[DD-PBE0 on HSE06 geometries] diamond cubic Si (Fd-3m), C on Si's site next to a vacancy of Si, charge +1, spin 1/2, about C3v symmetry, nucleus: Si with 4 Si at 2.35 to 2.36 Å, 5.55 Å from the atom with the most spin, mean of 3 alike (remark: sensitive to the k-mesh): ∫(ρ↑ − ρ↓) dV over the atom's Voronoi cell = 0.013 electrons